First-principles data

Within r2SCAN+U, NbVO4 in I41/a is found to have a mean local plus induced spin moment per V atom of 2 μB.
Within r2SCAN+U, Li2Co3MnO8 in C2/m is found to have a mean local plus induced spin moment per Mn atom of 3 μB.
Within r2SCAN+U+rVV10, Cl6 Cu1 Zn2 in C2/c is found to have a mean local plus induced spin moment per Cu atom of 1 μB.
Au1 Ni1 O2 in R3̄m was studied in r²SCAN, where its mean local plus induced spin moment per Ni atom equals 1.03 μB.
Within r²SCAN, Al1 O2 Rh1 in R3̄m is found to have a mean local plus induced spin moment per Rh atom of 0.34 μB.
Gd1 I2 S2 Sc1 in Pmm2 was studied in r2SCAN+rVV10, where its mean local plus induced spin moment per Gd atom equals 7 μB.
Cl6 Li1 Sc1 V1 in P3̄1c was studied in r2SCAN+U, where its mean local plus induced spin moment per V atom equals 3 μB.
Within r2SCAN+U+rVV10, Br6 Na2 Ti1 Tl1 in P1 is found to have a mean local plus induced spin moment per Ti atom of 1 μB.
Within r2SCAN+U, weberite-type Na₂NiAlF₇ is found to have a mean local plus induced spin moment per Ni atom of 2 μB.